Simulation summary

Calculations on Bi4 O5 S1 (space group Ccc2, no. 37) with r2SCAN+rVV10 yield a formation energy per atom of -1.21 eV/atom.
With r²SCAN, we obtain for Cr1 Mn1 N2 (space group P4/mmm, no. 123) a formation energy per atom of -0.72 eV/atom.
Calculations on Co1 Ge1 Ni5 Te2 (space group I4mm, no. 107) with r²SCAN yield a formation energy per atom of -0.13 eV/atom.
Calculations on Mg2 O8 Ti3 (space group R-3m, no. 166) with HSE06 yield a formation energy per atom of -3.00 eV/atom.
Calculations on Ag2 O5 Sb1 Sc1 (space group C2, no. 5) with r2SCAN+rVV10 yield a formation energy per atom of -1.67 eV/atom.
Calculations on HgCd2Te3 (space group Imm2) with r²SCAN yield a formation energy per atom of -0.44 eV/atom.
With r²SCAN, we obtain for La3Hf4N3 (space group P-3) a formation energy per atom of -1.02 eV/atom.
Calculations on Be1 Mg1 O3 Zn1 (space group Pna21, no. 33) with r²SCAN yield a formation energy per atom of -2.47 eV/atom.
With r²SCAN, we obtain for Ru2 Sr1 Te5 (space group P21/c, no. 14) a formation energy per atom of -0.76 eV/atom.
With r²SCAN, we obtain for Sr3ZnTcO6 (space group R-3c) a formation energy per atom of -2.48 eV/atom.
With r²SCAN, we obtain for Fe1 Ge1 Ni4 Te2 (space group R3m, no. 160) a formation energy per atom of -0.13 eV/atom.
Calculations on Ni1 O3 Pd2 (space group Cm, no. 8) with r2SCAN+U yield a formation energy per atom of -0.82 eV/atom.
Calculations on Ca3 Ge1 S2 (space group Cmcm, no. 63) with r²SCAN yield a formation energy per atom of -1.86 eV/atom.
Calculations on Na2 S4 Sn3 (space group R-3m, no. 166) with r2SCAN+rVV10 yield a formation energy per atom of -0.54 eV/atom.
With r2SCAN+U, we obtain for O2 Sr1 Ti1 (space group I4/mmm, no. 139) a formation energy per atom of -2.75 eV/atom.
With r²SCAN, we obtain for Ba3 Gd3 Na1 Pt1 Sr6 Te12 (space group P1, no. 1) a formation energy per atom of -1.80 eV/atom.
Calculations on Ge6 Pt7 Sc4 (space group Im-3m, no. 229) with r²SCAN yield a formation energy per atom of -0.94 eV/atom.
With r²SCAN, we obtain for Cu1 Mo1 Ni2 (space group C2/m, no. 12) a formation energy per atom of 0.00 eV/atom.
Calculations on barium titanium sulfide (space group P63cm, no. 185) with r2SCANh yield a formation energy per atom of -1.99 eV/atom.
Calculations on WMoN4 (space group P21) with r²SCAN yield a formation energy per atom of -0.25 eV/atom.
Calculations on Ba1 Se6 Sn1 Y2 (space group Pmn21, no. 31) with r²SCAN yield a formation energy per atom of -1.67 eV/atom.
With r2SCANh, we obtain for niobium dioxide (space group P-4, no. 81) a formation energy per atom of -2.64 eV/atom. As measured, NbO2 (I41/a) has a formation enthalpy of -795 kJ/mol (298 K).
Calculations on Co1 Mn1 Sn2 Th1 (space group P4/nmm, no. 129) with r²SCAN yield a formation energy per atom of -0.31 eV/atom.
With r²SCAN, we obtain for Cu7 O3 (space group Cmce, no. 64) a formation energy per atom of -0.41 eV/atom.
With r²SCAN, we obtain for Ag3 Ga1 O5 Si1 (space group C2221, no. 20) a formation energy per atom of -1.47 eV/atom.
With r²SCAN, we obtain for Ge2 N2 O1 (space group C2/c, no. 15) a formation energy per atom of -0.56 eV/atom.
Calculations on N3 Si2 Y1 (space group Pnma, no. 62) with r²SCAN yield a formation energy per atom of -1.39 eV/atom.
Calculations on B2 Be2 O5 (space group P21, no. 4) with r²SCAN yield a formation energy per atom of -2.65 eV/atom.
With r²SCAN, we obtain for La1 Mo3 N5 (space group Pm, no. 6) a formation energy per atom of -0.88 eV/atom.
Calculations on Br1 Cu1 H1 O1 (space group I4/mmm, no. 139) with r2SCAN+rVV10 yield a formation energy per atom of -0.51 eV/atom.
With r2SCAN+U, we obtain for Co1 Na1 O4 Ta1 (space group Pc, no. 7) a formation energy per atom of -2.45 eV/atom.
With r²SCAN, we obtain for F6 Nb1 Y1 (space group P63/mmc, no. 194) a formation energy per atom of -3.64 eV/atom.